{"formula": "La5Rh2Au", "sg": "Fmmm", "case": "neutral Au-on-La antisite (site 1 of 3), 32-atom cell, from the pure elements", "xc": "HSE06", "remark": "doubtful: it includes the strain energy of another functional's geometry", "formation enthalpy [eV]": -1.75}